| Formula | Space group | Case | Theory | Remark | Result | measured |
|---|---|---|---|---|---|---|
| CaHgSn₂P₄ | I4̄ | - | r²SCAN+rVV10 | - | lattice thermal conductivity in its best direction at 300 K by the Boltzmann equation in r2SCAN 0.92 W/(m K) | - |
| cupric molybdate-III | - | - | r²SCAN | - | shear modulus 53 GPa; Young's modulus 137 GPa | - |
| Sc₆O | P3̄1m | (112̄1) slab | r²SCAN | - | work function 3.32 eV | - |
| BiRu2O6 | P-31m | (0001) surface | r²SCAN | - | ionization potential 4.26 eV | - |
| V₅P₃ | P6₃/mcm | (0001) slab | r²SCAN | - | work function 3.71 eV | - |
| Rh₂Sn₃S₃ | R3̄ | - | derived from AMSET without the carriers' screening of phonons (r²SCAN's bands fitted to HSE06's, with spin-orbit coupling), and from the phonons' Boltzmann equation (r²SCAN+rVV10) | - | peak figure of merit with electrons at 600 K for the lattice scaled from 300 K 0.21 | - |
| Ti₂Ta₃Mo₄ | I4/mmm | - | r²SCAN | the magnetic order is undecided | largest atomic moment 0.32 μB; magnetisation 0.06 T; size of the spin polarisation at Fermi level 7 %; lead of parallel spins over the best other order 0.0 meV per magnetic atom | - |
| zincblende zinc monoxide | - | - | r²SCAN+rVV10 | - | static dielectric constant 9.1 | ZnO (P63mc): static permittivity = 9.26 |
| CaGdHg₂ | Fm3̄m | (3 3 1) slab | r²SCAN | - | work function 3.18 eV | - |
| RbAgPS₃ | P1̄ | (0 1 1̄) slab | r²SCAN | - | surface energy 0.14 J/m² | - |
| SrZnO2 | Pnma | temperature: 300, carriers: electrons, doping: 19 | r²SCAN | - | mobility of electrons at 300 K by AMSET along the second-best axis 91 cm²/(V s); share of polar phonons in the pure crystal's scattering of electrons at 300 K 99 %; rate at which polar phonons scatter electrons in the pure crystal at 300 K 52.9 per ps; mobility with 10¹⁹ electrons per cm³ at 300 K by AMSET 95 cm²/(V s); conductivity with 10¹⁹ electrons per cm³ at 300 K by AMSET 153 S/cm; peak power factor with electrons at 300 K by AMSET along the best axis 3.7 μW/(cm K²) | - |
| Li₃CuS₂ | Ibam | - | rev-vdW-DF2 | - | net magnetic moment 0.00 μB per atom | - |
| As2S5 | P21/c | (100) surface | r²SCAN | - | ionization potential 6.18 eV | - |
| AlAsO3 | R-3 | - | PBE0 | - | net magnetic moment 0.00 μB per atom | - |
| ordered InTe₀.₇₅S₀.₂₅ | P6₃mc | - | r²SCAN+rVV10 | - | formation energy -0.47 eV per atom | - |
| BaCu2GeS4 | P3121 | temperature: 600, bands: hse06, doping: 19 | Boltzmann transport at a constant relaxation time (r²SCAN's bands fitted to HSE06's, with spin-orbit coupling) | - | Seebeck coefficient with 10¹⁹ holes per cm³ at 600 K from the bands alone 417 μV/K; conductivity mass with 10¹⁹ holes per cm³ at 600 K 1.49 mₑ; complexity factor with 10¹⁹ holes per cm³ at 600 K 0.8; peak power factor with holes at 600 K for 10 fs 10.1 μW/(cm K²); peak power factor with holes at 600 K for 10 fs along the best axis 12.5 μW/(cm K²); ratio of the best axis's peak power factor with holes at 600 K to the worst axis's at that doping 1.7 | - |
| AuAlTe₂ | Ibam | - | r²SCAN+rVV10 | - | calculated least direct gap 1.08 eV | - |
| ScTe5 | Cmcm | - | r²SCAN+rVV10 | - | volume 33.5 Å³ per atom | - |
| PbZrO₄ | I4₁/a | (0 0 1) slab | r²SCAN+rVV10 | - | ionization potential 7.50 eV | - |
| ordered Hg₀.₅Cd₀.₂₅Zn₀.₂₅S | I4̄ | - | HSE | - | calculated band gap 1.45 eV | - |
| BaY₂ZnO₅ | Pnma | - | HSE06 with spin-orbit coupling where it matters, over all directions | - | mean electron effective mass 1.15 electron masses | - |
| YZr3Al8 | P3m1 | spin-orbit: if heavy | isotropic Eliashberg theory in r²SCAN | - | superconducting temperature by isotropic Eliashberg theory in r2SCAN, with any correction for spin-orbit coupling 0.0 K | - |
| Sn2O3 | P21/c | - | vdW-DF3-opt2 | - | net magnetic moment 0.00 μB per atom | - |
| Nd₃Co₂B₂N₃ | I4/mmm | - | phonons alone in r²SCAN, at 300 K | - | mean free path of electrons at 300 K in r2SCAN 8.9 nm | - |
| Ba₃AlSb₃ | Cmce | - | r²SCAN+rVV10 | - | bulk modulus 35 GPa | - |
| Y₂GeO₂ | I4/mmm | - | r²SCAN+rVV10 | - | density 5.02 g/cm³; energy above competing phases 190 meV/atom; cohesive energy 6.40 eV/atom; states at Fermi level 0.35 per eV per atom | - |
| ordered Mg₀.₅Hg₀.₅Se | Pmn2₁ | - | r²SCAN | - | density 5.71 g/cm³; energy above competing phases 16 meV/atom; cohesive energy 2.66 eV/atom | - |
| LaAsO4 | I41/a | - | r²SCAN+rVV10 | - | volume 13.2 Å³ per atom | - |
| α-PbO2-type magnesium difluoride | - | (1 1 0) slab | r²SCAN | - | ionization potential 9.03 eV | - |
| SrPt₂Cd₄ | P4₂/mnm | (1 1 0) slab | r²SCAN+rVV10 | - | surface energy 1.11 J/m² | - |
| UCoSn | P-62m | (21-31) surface | r²SCAN | - | surface energy 1.24 J/m² | - |
| RbTl2Sn2 | I4/mmm | (101) surface | r²SCAN+rVV10 | - | surface energy 0.48 J/m² | - |